First-principles data

1. orthorhombic Sb2Se3, Li at an interstitial site (Li_i): DD-RSH-CAM (remark: this charge state isn't settled) distance from the Li atom to its nearest neighbour, Se (charge -1) 2.43 Å